gamma-gallium selenide (space group R3m) by r²SCAN + SOC -> SOC-induced valence-band spin splitting 0.00 meV, spin splitting ΔCB 0.00 meV
monoclinic K₃SiH₇ (space group C2/m) by r²SCAN + SOC -> SOC-induced valence-band spin splitting 0.00 meV, valence-band spin-splitting constant 0.00 eV Å, spin splitting ΔCB 0.00 meV, k-linear conduction-band spin-splitting coefficient 0.00 eV Å
Ba2Ge2Se5 (space group Pnma) by r²SCAN + SOC -> SOC-induced valence-band spin splitting 0.00 meV, valence-band spin-splitting constant 0.00 eV Å, spin splitting ΔCB 0.00 meV, k-linear conduction-band spin-splitting coefficient 0.00 eV Å
monoclinic Ag₂Ga₂Te₃S (space group C2) by r²SCAN + SOC -> SOC-induced valence-band spin splitting 18 meV, valence-band spin-splitting constant 0.50 eV Å, spin splitting ΔCB 5 meV, k-linear conduction-band spin-splitting coefficient 0.46 eV Å
K3Zn(NO3)Cl4 (space group Pnma) by r²SCAN + SOC -> SOC-induced valence-band spin splitting 0.00 meV, valence-band spin-splitting constant 0.00 eV Å, spin splitting ΔCB 0.00 meV, k-linear conduction-band spin-splitting coefficient 0.00 eV Å
Sr3ZnON2 (space group P4/mmm) by r²SCAN + SOC -> SOC-induced valence-band spin splitting 0.00 meV, valence-band spin-splitting constant 0.00 eV Å, spin splitting ΔCB 0.00 meV, k-linear conduction-band spin-splitting coefficient 0.00 eV Å
rhombohedral TlBi₂InO₆ (space group R3) by r²SCAN + SOC -> SOC-induced valence-band spin splitting 13 meV, spin splitting ΔCB 95 meV
hexagonal Ca₃Co(CN)₃ (space group P6₃/m) by r²SCAN + SOC -> SOC-induced valence-band spin splitting 0.00 meV, valence-band spin-splitting constant 0.00 eV Å, spin splitting ΔCB 0.00 meV, k-linear conduction-band spin-splitting coefficient 0.00 eV Å
tetragonal C₉H₂₀Br₅N (space group I-4) by r²SCAN + SOC -> SOC-induced valence-band spin splitting 8 meV, valence-band spin-splitting constant 0.09 eV Å, spin splitting ΔCB 0.00 meV
orthorhombic C₁₁H₂₁AuCl₄N₂ (space group Cmc2₁) by r²SCAN + SOC -> SOC-induced valence-band spin splitting 0.00 meV, spin splitting ΔCB 0.00 meV
tetragonal Cs₄Zr₆BBr₁₇ (space group P-42₁m) by r²SCAN + SOC -> SOC-induced valence-band spin splitting 0.00 meV, spin splitting ΔCB 0.00 meV
orthorhombic Rb₂K₂Au₂O (space group Immm) by r²SCAN + SOC -> SOC-induced valence-band spin splitting 0.00 meV, valence-band spin-splitting constant 0.00 eV Å, spin splitting ΔCB 0.00 meV, k-linear conduction-band spin-splitting coefficient 0.00 eV Å
orthorhombic CuAsS₂ (space group Pna2₁) by r²SCAN + SOC -> SOC-induced valence-band spin splitting 6 meV, valence-band spin-splitting constant 0.09 eV Å, spin splitting ΔCB 0.00 meV, k-linear conduction-band spin-splitting coefficient 0.07 eV Å
orthorhombic La₄O₄Se₂S (space group Amm2) by r²SCAN + SOC -> SOC-induced valence-band spin splitting 13 meV, valence-band spin-splitting constant 0.24 eV Å, spin splitting ΔCB 0.00 meV
monoclinic LiPaBr₆ (space group C2/m) by r²SCAN + SOC -> SOC-induced valence-band spin splitting 0.00 meV, valence-band spin-splitting constant 0.00 eV Å, spin splitting ΔCB 0.00 meV, k-linear conduction-band spin-splitting coefficient 0.00 eV Å
orthorhombic CeBeSc₂N₄ (space group Cmcm) by r²SCAN + SOC -> SOC-induced valence-band spin splitting 0.00 meV, valence-band spin-splitting constant 0.00 eV Å, spin splitting ΔCB 0.00 meV, k-linear conduction-band spin-splitting coefficient 0.00 eV Å